Calculated properties

- Ag1 Ni3 Zn4 (Cmmm): PBEsol electronic density of states near the Fermi level (within about 0.2 eV) 0.388 states/eV per atom
- PtPdNi2 (Pmmm): PBEsol electronic density of states near the Fermi level (within about 0.2 eV) 1.556 states/eV per atom, electron spin polarization in an energy window around EF -65.24 %, maximum atom-resolved spin moment 0.768 μB
- hcp La(0001) slab (P6₃/mmc), thickness t = 8.9 Å: LDA electronic density of states near the Fermi level (within about 0.2 eV) 2.317 states/eV per atom
- TiCu (Pnma), (100) surface, 5.2 Å film: PBE electronic density of states near the Fermi level (within about 0.2 eV) 1.600 states/eV per atom
- beta1-NiZn(110) slab, thickness t = 7.7 Å: LDA (remark: doubtful) electronic density of states near the Fermi level (within about 0.2 eV) 0.443 states/eV per atom
- TaMoN2 (P-3m1), (10-10) surface, 9.9 Å film: PBEsol electronic density of states near the Fermi level (within about 0.2 eV) 0.390 states/eV per atom
- F1 P1 Pb2 (R3̄m): LDA electronic density of states near the Fermi level (within about 0.2 eV) 0.044 states/eV per atom
- B1 ZrN(001) slab, thickness t = 13.7 Å: PW91 electronic density of states near the Fermi level (within about 0.2 eV) 0.290 states/eV per atom
- Rh (Fm-3m), (111) surface, 6.6 Å film: PBEsol electronic density of states near the Fermi level (within about 0.2 eV) 1.740 states/eV per atom
- Ag (Fm-3m), (111) surface, 11.7 Å film: PBE electronic density of states near the Fermi level (within about 0.2 eV) 0.273 states/eV per atom
- Co1 Ge1 Ni1 Si1(110) slab (Pmm2), thickness t = 4.4 Å: r2SCAN (remark: doubtful: the cells may differ in a second way, such as a distortion that only some of them made, so their differences needn't come from the stated change) electronic density of states near the Fermi level (within about 0.2 eV) 0.830 states/eV per atom
- Ni3 Sn4(001) slab (C2/m), thickness t = 14.9 Å: PBE electronic density of states near the Fermi level (within about 0.2 eV) 0.539 states/eV per atom
- C2 Nb1 Ti1(101̄0) slab (R3̄m), thickness t = 4.5 Å: PBEsol electronic density of states near the Fermi level (within about 0.2 eV) 0.708 states/eV per atom
- C3 Nb1 Si2(112̄0) slab (P3m1), thickness t = 7.9 Å: r2SCAN electronic density of states near the Fermi level (within about 0.2 eV) 0.199 states/eV per atom
- L11 PtCu (R3̄m): PBE electronic density of states near the Fermi level (within about 0.2 eV) 0.441 states/eV per atom, mean Fermi velocity ⟨vF⟩ 7.245 10⁵ m/s
- Nb, film with its surfaces parallel to the (001) planes, thickness ~12 Å, Mo replacing the outermost Nb atoms: LDA electronic density of states near the Fermi level (within about 0.2 eV) 1.518 states/eV per atom, maximum atom-resolved spin moment 0.000 μB
- Si2CGe (R3m), (11-20) surface, 5.3 Å film: PBE+D3 electronic density of states near the Fermi level (within about 0.2 eV) 0.486 states/eV per atom
- Pd1 Pt1 Si2(100) slab (Pmn2₁), thickness t = 3.6 Å: PBE electronic density of states near the Fermi level (within about 0.2 eV) 0.627 states/eV per atom
- FeB-type TiSi(001) slab (Pnma), thickness t = 10.0 Å: PBEsol electronic density of states near the Fermi level (within about 0.2 eV) 0.866 states/eV per atom
- Mo, (001) film, about 8 Å thick, with Ag for the outermost Mo: MS2 electronic density of states near the Fermi level (within about 0.2 eV) 0.951 states/eV per atom
- CuZnS4 (P21/c), (001) surface, 8.9 Å film: PBE electronic density of states near the Fermi level (within about 0.2 eV) 0.421 states/eV per atom
- half-Heusler MgPtSb(110) slab, thickness t = 6.7 Å: PBE electronic density of states near the Fermi level (within about 0.2 eV) 0.568 states/eV per atom
- As1 Au1 Bi1 Br1 (R3m), two-dimensional structure, layer number N = 1: revPBE+D3(BJ) electronic density of states near the Fermi level (within about 0.2 eV) 0.131 states/eV per atom
- Ni1 Pt1 Ru2(010) slab (C2/m), thickness t = 5.4 Å: PBE electronic density of states near the Fermi level (within about 0.2 eV) 1.880 states/eV per atom
- In1 Ni1 Pd1 Sb1 (Pmn2₁): LDA electronic density of states near the Fermi level (within about 0.2 eV) 0.363 states/eV per atom
- B1 ScN: LDA electronic density of states near the Fermi level (within about 0.2 eV) 0.027 states/eV per atom
- Ta2NbC3 (Immm), (001) surface, 18.9 Å film: PBE electronic density of states near the Fermi level (within about 0.2 eV) 0.378 states/eV per atom
- Ni1 Si1, film with its surfaces parallel to the (100) planes, thickness ≈ 10 Å: PBE electronic density of states near the Fermi level (within about 0.2 eV) 0.412 states/eV per atom
- bcc Fe(001) slab, thickness t = 11.3 Å: PBE electronic density of states near the Fermi level (within about 0.2 eV) 1.184 states/eV per atom, electron spin polarization in an energy window around EF -10.01 %, maximum atom-resolved spin moment 2.951 μB
- Al5 In2(100) slab (C2/m), thickness t = 13.4 Å: PBEsol (remark: doubtful) electronic density of states near the Fermi level (within about 0.2 eV) 0.424 states/eV per atom
- MgCuAl2 (Cmcm), (001) surface, 7.0 Å film: PBE electronic density of states near the Fermi level (within about 0.2 eV) 0.398 states/eV per atom
- Ca2 N1 (R3̄m): LDA electronic density of states near the Fermi level (within about 0.2 eV) 0.300 states/eV per atom, mean Fermi velocity ⟨vF⟩ 4.587 10⁵ m/s